Computed values

With r²SCAN+rVV10, we obtain for a random substitutional alloy of As₂S₂.₆₈₈Se₀.₃₁₂ (#14) a volume of 23.9 Å³ per atom.
With r²SCAN with HSE06 band edges, we obtain for the point defect Srᵢ in orthorhombic Sr₂GeO₄ (#33) (at the allowed chemical potentials that minimize its formation energy) (remark: further charges may be stable) a formation energy with Fermi level in mid gap of 2.16 eV.
Calculations on the (010) surface of Ho2FeC4 (Ibam) (ending in Ho over C) with r2SCAN meta-GGA (remark: 4f moments left out) yield a moment within spheres of topmost atoms (Fe) of 0.61 μB.
Calculations on N on S's site in KNbS2 (P63/mmc) (in the growth that favours it most) with r²SCAN with HSE06 band edges yield a formation energy with Fermi level at valence band top (charge 0) of 2.68 eV and a formation energy with Fermi level at valence band top (charge -1) of 2.77 eV.